Simulation summary

With PET-MAD-S 1.6 (machine-learned potential), we obtain for Al₄NP₂As (No. 160) (remark: without LO-TO splitting) a highest-frequency Γ mode without LO–TO splitting of 705 cm-1. With DFT (r2SCAN), we obtain for Sr₂HfTiO₆ (No. 38) (ε_biax = +1.5% in the (001) plane, all other strains zero) an average in-plane stress (tensile positive) of 5.684 GPa. With PBE+D4, we obtain for Cu₂SbI (No. 156) a heat of formation of 0.02 eV per atom. With DFT-PBEsol, we obtain for PtAg₅ (No. 164) an average volume per atom of 16.2 Å³/atom. Calculations on Mg₂HgZn₂Te₅ (No. 160) (R3m-ordered, unlike-pair fraction 12%) with DFT-PBE yield an average volume per atom of 33.0 Å³/atom. With DFT (LDA), we obtain for lanthanum tritelluride (No. 63) (+2% strain along [010], no Poisson relaxation) a N(E) within ~0.2 eV of EF of 0.260 states/eV per atom, an E_strained − E_unstrained of 1.771 meV per atom and a uniaxial stress σ (positive in tension) of 0.861 GPa. With HSE06@PBE, we obtain for ordered Cd₀.₅Zn₀.₅Te (No. 122) a calculated minimum direct energy gap of 1.647 eV. With PET-MAD-S 1.6+D3(BJ) (machine-learned potential), we obtain for Hf₂ZrTiO₈ (No. 21) (+1% isotropic strain within the (001) plane) an average volume per atom of 13.5 Å³/atom. Calculations on ordered Mg₀.₅Zn₀.₅O (No. 166) with mBJ yield a hole effective mass (harmonic mean over directions) of 1.500 mₑ. Calculations on MoReSe4 (P-6m2) (at 3 GPa) with rev-vdW-DF2 yield an average volume per atom of 19.1 Å³/atom. With WC, we obtain for TaMoN₂ (No. 123) (remark: doubtful) a N(E) within ~0.2 eV of EF of 0.541 states/eV per atom and a Fermi-surface average of vF of 6.202 10⁵ m/s. With DFT (LDA), we obtain for PbZnO₂ (No. 129) a hole effective mass (harmonic mean over directions) of 0.806 mₑ.